Simulation summary

1. low-density amorphous InGaZnO4 (5.53 g/cm³), O atom (bonded to 1 In and 3 Zn; 3.85 Å from the defect) at an O vacancy holding one H (charge -1; as H on metal; the missing O was bonded to 1 Ga and 2 Zn; nearest metals Zn at 1.8 Å, Zn at 2.5 Å, Ga at 2.7 Å, Zn at 3.4 Å and Ga at 3.8 Å): LAK on r2SCAN geometries (remark: such values missed their lab check; a learned potential made the glass; metals trap two of the electrons, and in HSE06 such forms are almost never as stable as charge +1) C_Q(¹⁷O) 2.24 MHz